How well do first-principles methods describe defect pyrochlore KTaO3?

Band gap: calculated: GGA-PBEsol 3.38 eV; DD-r2SCANH with spin-orbit coupling 5.89 eV; r²SCAN 3.87 eV; HSE06@PBE 4.88 eV; GGA-PBE 3.26 eV; DD-RSH-CAM with spin-orbit coupling 6.19 eV; LAK 3.54 eV; HSE 4.82 eV | lab: 4.6 eV (powder)